SevenNet-0 (machine-learned potential) gives orthorhombic Ag₂HgSnTe₄ in Amm2, No. 38 a ΔE relative to the I4̄2m configuration of 16.82 meV/atom.

r2SCAN gives tetragonal PbCd₄S₅ in I4/mmm, No. 139 a volume per atom of 21.6 Å^3/atom.

HSE06+D3(BJ) predicts that trigonal TaW₃S₇Te in P3m1, No. 156 (+3% uniaxial strain parallel to [112̄0]) has a N(E) within ~0.4 eV of EF of 0.163 states/eV per atom.

HSE06 gives Sr2FeCuP2 in P-6m2 (remark: not the ground state) a net magnetic moment μ of 0.54 μB/atom.